Crystal; Case; Theory; Remark; Result
bilayer of H-WSeTe (Te-W-Se from the bottom) on H-WSeTe (Se-W-Te from the bottom) in AbA AcA stacking; sites lettered from the bottom, anions in capitals; DFT (LDA); not checked against measurements; "ΔE relative to AbA BaB stacking 95.06 meV per unit cell; vertical distance between the nearest atomic planes of adjacent layers 4.158 Å"
a bilayer of H-WSTe (S-W-Te from the bottom) with its upper layer shifted 5/6 of the cell's long diagonal from AbA AcA stacking; sites lettered from the bottom, anions in capitals, AbA BaB is at 1/3; r2SCAN+rVV10; "not checked against measurements; rough, as the gap is nearly or fully closed"; "ΔE relative to AbA BaB stacking 54.73 meV per unit cell; vertical distance between the nearest atomic planes of adjacent layers 3.693 Å; dipole potential step (upper vacuum relative to lower vacuum) 2729.4 mV"